Computed values

zinc-blende gallium arsenide, $\mathrm{Au_{Ga}}$ center, charge +1, spin 3/2, about C3v symmetry, nucleus: Au with 4 As at 2.51 to 2.53 Å, part of the defect and with the most spin by hybrid DFT (HSE06) (remark: transition-metal guests' couplings missed their lab check; the ground state is unsure; the orbital term is left out, and may be large) -> isotropic ¹⁹⁷Au hyperfine coupling a -51.1 MHz, axial ¹⁹⁷Au hyperfine coupling b (A∥ = a + 2b) 0.92 MHz
4H-silicon carbide, $\mathrm{Au_{Si}}$ center, 4H polytype, charge +1, spin 1, on the hexagonal site of Si, about Cs symmetry, nucleus: Au with 4 C at 2.09 to 2.14 Å, part of the defect, 2.14 Å from the atom with the most spin by PBEsol on HSE06 geometries (remark: transition-metal guests' couplings missed their lab check; the ground state is unsure; the orbital term is left out, and may be large) -> isotropic ¹⁹⁷Au hyperfine coupling a -33.5 MHz, axial ¹⁹⁷Au hyperfine coupling b (A∥ = a + 2b) -8.91 MHz